Adsorbed atomic B on the (100) surface of Cu in Fm-3m (unreconstructed, with the step along [011], on the vicinal (9 -1 1) surface with terraces 11.4 Å wide, one B per 7.6 Å of step) was studied in PBEsol (remark: the same calculation in r2SCAN+rVV10 missed its lab check; the binding is too near zero to tell its sign), where its step binding energy (most stable step site vs. most stable terrace site, positive if the step is favored) equals 0.04 eV, its change in step formation energy per unit length when B moves from a terrace site to a step site equals -5 meV/Å, its log10 enrichment factor of the preferred step site over the preferred terrace site from dilute-limit Boltzmann statistics at 25 °C equals 0.7, its log10 enrichment factor of the preferred step site over the preferred terrace site from dilute-limit Boltzmann statistics at 200 °C equals 0.4 and its log10 enrichment factor of the preferred step site over the preferred terrace site from dilute-limit Boltzmann statistics at 400 °C equals 0.3. The solute Mn on the (111) surface of Rh in Fm-3m (unreconstructed, with the B step (close-packed, with a triangular microfacet), on the vicinal (332) surface with terraces 12.3 Å wide, one Mn per 8.0 Å of step) was studied in PBEsol (remark: the same calculation in r2SCAN+rVV10 missed its lab check), where its step binding energy (most stable step site vs. most stable terrace site, positive if the step is favored) equals 0.19 eV, its change in step formation energy per unit length when Mn moves from a terrace site to a step site equals -24 meV/Å, its log10 enrichment factor of the preferred step site over the preferred terrace site from dilute-limit Boltzmann statistics at 25 °C equals 3.3, its log10 enrichment factor of the preferred step site over the preferred terrace site from dilute-limit Boltzmann statistics at 200 °C equals 2.1 and its log10 enrichment factor of the preferred step site over the preferred terrace site from dilute-limit Boltzmann statistics at 400 °C equals 1.5. Within r2SCAN+rVV10 on rescaled PBEsol geometries, atomic bromine adsorbed on the (110) surface of Mo in No. 229 (unreconstructed, with the step along [1-11], on the vicinal (5 4 -1) surface with terraces 11.5 Å wide, one Br per 8.1 Å of step) (remark: this method missed its lab check) is found to have a step binding energy (most stable step site vs. most stable terrace site, positive if the step is favored) of 0.29 eV, a change in step formation energy per unit length when Br moves from a terrace site to a step site of -35 meV/Å, a log10 enrichment factor of the preferred step site over the preferred terrace site from dilute-limit Boltzmann statistics at 25 °C of 4.8, a log10 enrichment factor of the preferred step site over the preferred terrace site from dilute-limit Boltzmann statistics at 200 °C of 3.0 and a log10 enrichment factor of the preferred step site over the preferred terrace site from dilute-limit Boltzmann statistics at 400 °C of 2.1.